DFT results

Crystal & Symmetry & Case & Method & Remark & Result \\
\hline
NiCo2Ir2ZnGa2 & P4mm & - & rVV10 & - & net magnetic moment μ 0.31 μ_B/atom \\
Co2InMn & Fm-3m, no. 225 & in the MnCo2Al lattice & r2SCAN & - & average nearest-neighbour interatomic distance 2.451 Å; average distance from the In site to its 8 nearest neighbors 2.451 Å \\
Hf2RuPdP2 & I-42d & - & PET-MAD-S 1.6 (machine-learned potential) & - & bulk modulus K 175 GPa \\
FeNi6W & P4/mmm, no. 123 & - & PET-OMat-S (machine-learned potential) & - & G_VRH 90.04 GPa; Young's modulus E in the Hill approximation 236.4 GPa; c11 294.5 GPa; c12 167.8 GPa; c13 175.0 GPa; c33 272.8 GPa \\
ordered PbSe0.8Te0.2 & P-6m2, no. 187 & - & PET-OMat-S (machine-learned potential) & - & G_VRH 7.63 GPa; Young's modulus E in the Hill approximation 21.38 GPa; energy relative to the ordered P3m1 structure 0.817 meV/atom; VRH Poisson's ratio 0.401 \\
AgAu3In3Sb2 & I-4m2, no. 119 & biaxially strained by -2% in the (110) plane & r2SCAN+SOC & - & electronic density of states near the Fermi level (within about 0.2 eV) 0.284 states/eV per atom \\
C7Si2Ti2W3 & R3m, no. 160 & uniaxial strain ∥ [0001]: -1% & PET-OMat-S (machine-learned potential) & - & volume 12.3 Å³ per atom \\
Co2CrNPd & P4/mmm, no. 123 & uniaxial strain ∥ [001]: +2.4% & MS1 & - & net magnetic moment μ 1.26 μ_B/atom \\
AuBa2N & R3m, no. 160 & - & RPA@r2SCAN & - & heat of formation -0.62 eV per atom \\
Ca2AuO2Cl & R-3m & +1% biaxial strain in the (0001) plane & r2SCAN & doubtful & m_h* (harmonic average over directions) 7.295 m_e \\
Mn8C & Fm-3m & - & PBEsol & doubtful & wavenumber of the lowest-lying optical phonon at the Brillouin zone centre (negative if imaginary) 105.9 cm^-1 \\
BiSbSc2 & P6_3/mmc, no. 194 & - & PBEsol & - & volume 25.6 Å³ per atom \\